First-principles data

Calculations on Zr4W (space group I4/m) with WC yield a volume of 20.8 Å³/atom.
With DFT (LDA), we obtain for Ag8InSn2 (space group C2/m) a volume of 17.8 Å³/atom.